At the r²SCAN level, a Zn atom (bonded to 4 O; 2.86 Å from the defect) at an O vacancy (charge +2; the missing O was bonded to 1 In, 1 Ga and 2 Zn; nearest metals Ga at 2.2 Å, In at 2.4 Å, Zn at 2.7 Å, Zn at 2.9 Å and Ga at 3.3 Å) in non-crystalline InGaZnO$_4$ formed by cooling at 270 kelvin per picosecond (remark: such values missed their lab check; a learned potential made the glass) shows a quadrupole coupling C_Q of ⁶⁷Zn of 23.6 MHz and a field-gradient asymmetry η of 0.49.